Simulation summary

[HISS] baddeleyite-type hafnium dioxide, N_O-V_O, on O bonded to 4 Hf at 2.20 Å on average and O bonded to 3 Hf at 2.08 Å on average, magnetization 1 μB per cell at charge 0 and 0 μB per cell at charge -1, not the lowest-energy form at charge -1 (remark: such values missed their lab check): vertical transition energy for radiative electron capture, initial charge state 0 = 0.37 eV, vertical photoionization energy for electron emission from charge state -1 = 2.50 eV
[PBEsol] hydroxylated α-Al2O3(0001) with a bridging OH density of 15.3 nm⁻², band of the O-H stretch of weakly hydrogen-bonded OH bonded to two Al (the higher in wavenumber of 2 such; one mode per cell) at the reacting site before the step O-H* + O-SiMe2(NMe2)* → (O)2SiMe2* + HNMe2 (earlier: SiMe2(NMe2)2 binds at O-H and loses NMe2 as HNMe2), supercell cross-section 1.4 nm²: average length of the stretching bonds = 0.967 Å
[G0W0@ωB97X-D3(BJ)//ωB97X-D3(BJ)] gaseous BF3(OMe2), name: (dimethyl ether)trifluoroboron (remark: not checked against measurements): binding energy of occupied level 13, counted from the highest, with levels of like energy grouped = 23.2 eV, binding energy of occupied level 14, counted from the highest, with levels of like energy grouped = 25.1 eV, binding energy of occupied level 15, counted from the highest, with levels of like energy grouped = 34.1 eV, binding energy of occupied level 16, counted from the highest, with levels of like energy grouped = 36.6 eV, binding energy of occupied level 17, counted from the highest, with levels of like energy grouped = 37.7 eV
[transition-state theory on rev-vdW-DF2//r2SCAN+rVV10] H-precovered 4H-SiC(0001) surface with bilayer steps, bare only where the reaction needs open sites, reaction H(g) + SiH2Cl* → SiH2* + HCl(g) (abstraction by a radical) at a surface C atom at a step's edge, H bonded to a neighbouring C, A = 2.62 nm² per cell (remark: r2SCAN+rVV10 missed its lab check on barriers): decadic logarithm of the rate per available site in 1/s, from the gas phase over the barrier, at 1 Torr and 1100 °C = 4.8, decadic logarithm of the rate per available site in 1/s, from the gas phase over the barrier, at 1 Torr and 1350 °C = 4.9, decadic logarithm of the rate per available site in 1/s, from the gas phase over the barrier, at 1 Torr and 1600 °C = 5.1